r²SCAN+rVV10 run on Si(111) slab with F surface coverage of 15.6 atoms per square nanometre, built from the bare (2×2) surface with adatoms and rest atoms, surface area of 1.53 nm² per cell (remark: a rebuilt layer, which a real surface needn't reach; from a provisional projection) finished: mean F-Si ICOHP (added F bonded to 1 Si) = -8.74 eV, mean F-Si bond order ICOBI (added F bonded to 1 Si) = 0.69